crystal  symmetry  system  theory  remark  result
Nb2Mo2CP3  P3m1  -  PET-MAD-S 1.6 (machine-learned potential)  without LO-TO splitting  top optical phonon 514 cm⁻¹
ordered Ge0.5Si0.5O2  Cm, #8  ε_biax = -3% in the (100) plane  PBE  -  lattice constant a 9.896 Å; lattice constant b 10.20 Å; lattice constant c 4.984 Å; density 2.466 g/cm³; mean distance to the nearest neighbour 1.671 Å; shortest distance from Si to its first shell of neighbours 1.632 Å